Simulation summary

gallium(III) nitride, In–B defect pair (In(Ga)–B(Ga)), charge +1, spin 1/2, about C1 symmetry, nucleus: Ga with 4 N at 1.93 to 1.95 Å, 1.93 Å from the atom with the most spin, the higher in isotropic coupling's size of 2 such / PBEsol on HSE06 geometries (remark: the isotropic part lacks core polarization) / gallium-69 contact hyperfine constant -77.5 MHz / dipolar hyperfine coupling T(⁶⁹Ga) (A∥ = A_iso + 2T) -1.47 MHz
gas-phase dissociative ionization e⁻ + TeMe(NEt2) → TeMe + NEt2⁺ (rearranged) + 2 e⁻ / r2SCAN-D4//ωB97X-D3(BJ) (remark: not checked against measurements) / thermochemical threshold at 0 K 6.69 eV
hafnon (hafnium orthosilicate), P–F defect pair (P(Si)–F(O)), charge -1, spin 1/2, about C1 symmetry, nucleus: O with 1 P at 1.70 Å and 2 Hf at 2.11 to 2.16 Å, 1.7 Å from the atom with the most spin / DD-PBE0 on HSE06 geometries (remark: this charge is never the stable one) / isotropic hyperfine interaction with the oxygen-17 nucleus -75.6 MHz / anisotropic ¹⁷O hyperfine coupling constant b (A∥ = a + 2b) -19.1 MHz / ¹⁷O quadrupolar coupling constant CQ -3.12 MHz / integrated spin magnetization in the atom's Voronoi volume 0.123 electrons
amorphous mixed oxide of indium, gallium and zinc in the atomic proportions 4:1:1, O atom (bonded to 4 In at 2.12 to 2.40 Å), defect-free, quenched sample 5 / r2SCAN with semicore states (remark: such values missed their lab check; a learned potential made the glass) / ¹⁷O quadrupole coupling C_Q (eQV_zz/h) -3.34 MHz
initially bare bixbyite Y2O3(111), after adsorbing 9.3 HCl per nm², 1.94 nm² cell / RPBE//r2SCAN+rVV10 (remark: a rebuilt layer, which a real surface needn't reach) / vacuum level shift relative to the unmodified surface, referenced to the electrostatic potential deep in the slab 1.53 eV
SiO2/Si0.5Ge0.5(001) system with the in-plane lattice parameter fixed to that of Si, interstitial H (charge -1; 1.0 Å into the amorphous SiO2 from the interface; nearest its centre are H at 0.0 Å, Si at 1.5 Å and O at 2.5 Å) in a stack / PBEsol on HSE06 geometries (remark: atoms' shifts narrowly missed their lab check; one small model of the interface; the alloy is an ordered stand-in; includes a wider rearrangement of the stack; atoms move off their sites) / initial-state shift in the 1s binding energy of one oxygen atom caused by the defect centered 3.7 Å away -0.26 eV / initial-state shift in the 2p binding energy of one germanium atom caused by the defect centered 3.8 Å away -0.28 eV / initial-state shift in the 2p binding energy of one silicon atom caused by the defect centered 3.8 Å away 0.04 eV
SiCl4(ads) → SiCl3(ads) + Cl(ads) on TaSi2(10-12) (Si termination, Ta precoverage 17.7 nm⁻²), 1.53 nm² cell / r2SCAN+rVV10//rev-vdW-DF2 (remark: the same calculation in rev-vdW-DF2 missed its lab check on clean surfaces' barriers; the surface itself rearranges; an adsorbed state may be short-lived; it may split as it lands; the layer has a lower arrangement that the search missed; the path may rise further; only an estimate, as no saddle converged; further bonds break past the saddle) / forward activation barrier from the adsorbed reactant 0.11 eV
the reaction CH3CH2OH* → CH3CH2O* + H* on Ru(0001) precovered with 9.8 O per nm², 1.02 nm² cell / harmonic transition-state theory on RPBE//rev-vdW-DF2 / base-10 logarithm of the forward reaction rate constant in s⁻¹ at 200 °C 2.1 / base-10 logarithm of the forward reaction rate constant in s⁻¹ at 300 °C 4.0 / base-10 logarithm of the forward reaction rate constant in s⁻¹ at 400 °C 5.4 / base-10 logarithm of the per-site reverse rate constant in s⁻¹ at 300 °C and unit coverages 8.3
reaction Rh(CH2CHCHCH2)(Cp)* → Rh(CH2CHCHCH2)* + (Cp)* on Rh(111) precovered with 10.2 O per nm², 1.57 nm² cell / RPBE//rev-vdW-DF2 (remark: an adsorbate's ring lies on the surface, and has nearly left its metal; the saddle has no imaginary mode on a rigid slab; the reactant is unbound in this method, so this means little; the top lies below the separated reactants or products) / forward activation barrier from the adsorbed reactant -0.02 eV
aluminum arsenide, Ge substitutional on As, charge +1, 2 unpaired electrons, no free-carrier scattering, 1e20 defects/cm³ / PBEsol (partly with r2SCAN force constants) + T-matrix and Boltzmann transport (remark: the same calculation in r2SCAN missed its lab check on dopants that give free carriers; the defect's scattering is probably a little low; leaves out scattering by the defect's spin or reorientation; rough, as its electronic state depends on the k-points; sensitive to a small gap between the defect's levels) / phonon heat conductivity at a temperature of 200 K 45.1 W/m·K / phonon heat conductivity at a temperature of 400 K 26.1 W/m·K / phonon heat conductivity at a temperature of 600 K 18.4 W/m·K
the reaction CCOH* → CCO* + H* on Ir(100) / optB88-vdW//rev-vdW-DF2 (remark: not checked against measurements) / ΔE_rxn (species adsorbed separately) -0.46 eV
slab model of the tetragonal Hf0.5Zr0.5O2 (110) surface (P42/nmc, free-standing, 6 cation layers), indexed on a 3.6 × 3.6 × 5.2 Å cell, Hf and Zr in alternate planes, with 1 × (O replaced by 2 Cl) on each face per 26 Å² cell / r2SCAN+rVV10 (remark: not checked against measurements; the film left that phase as it relaxed, and what it became depends on the search; the bare film is only metastable) / surface reaction energy for HCl on the bare film, per O swapped for 2 Cl with H2O eliminated (negative if downhill) -2.060 eV
hydroxylated monoclinic ZrO2(-111), with 4.5 bridging OH per nm², C atom (in C11H24HfN3; bonded to H, 2 C and Hf; one of 5 alike) of reacted HfCp(NMe2)3 (turned into C11H24HfN3 (with H from the slab, on O)), coverage 0.75 per nm² / r2SCAN ΔSCF on r2SCAN+rVV10 geometries (remark: not checked against measurements; other products may be lower) / C 1s core-level shift (CLS) referenced to the C atom with H, 2 C and Hf neighbors in an isolated HfCp(NMe2)3 molecule -0.17 eV
H/β-Si3N4(10-10) (13.6 adatoms per nm² on the initially bare surface), 1.32 nm² cell / r2SCAN+rVV10 (remark: a rebuilt layer, which a real surface needn't reach; from a provisional projection) / average H–Si ICOHP of added H bonded to 1 Si -6.24 eV / ICOBI_avg (H–Si) for added H with 1 H–Si bonds 0.84
the gas-phase ligand exchange WCl5 + Ga(CH3)3 → W(CH3)Cl4 + Ga(CH3)2Cl / PW6B95-D3(BJ)//ωB97X-D3(BJ) (remark: not checked against measurements; strong spin-orbit coupling is left out) / enthalpy change of the reaction at 298 K -57.2 kJ mol⁻¹
insertion channel of the gas-phase SiF2 + BBr3 reaction leading to BBr2SiBrF2 / ωB97M-V//ωB97X-D3(BJ) (remark: this method missed its lab check on activation energies) / activation enthalpy ΔH‡ at 298 K for the singlet pathway from isolated reactants 10.3 kJ mol⁻¹